the gas-phase ligand exchange Pt(acac)2 + Al(CH3)2Cl → Pt(acac)Cl + Al(acac)(CH3)2 (acac: acetylacetonate) was studied in ωB97X-D3(BJ), where its entropy change at 298 K and 1 bar from the separated reactants to the singlet activated complex of step 2 of 2 equals -193.0 J/(mol K) and its ZPE contribution to ΔH‡ referenced to infinitely separated reactants (singlet channel, step 2 of 2) equals 3.7 kJ mol⁻¹.